* inverse spinel Mg2O4Ti in Imma: GGA-PBEsol softest optical mode frequency at q = 0 (negative if unstable) -60.49 cm^-1
* Ti3NbC2N2 in Cmmm: GGA-PBEsol softest optical mode frequency at q = 0 (negative if unstable) 138.3 cm^-1, electron-phonon coupling strength λ 0.614, mean free path of electrons at room temperature 4.835 nm
* tetragonal F4FeLi in I-4: GGA-PBEsol softest optical mode frequency at q = 0 (negative if unstable) 15.96 cm^-1
* rhombohedral ordered Cd0.8Hg0.2Te in R3m, +4.5% shear strain between [11-20] and [0001]: r2SCAN meta-GGA softest optical mode frequency at q = 0 (negative if unstable) 17.05 cm^-1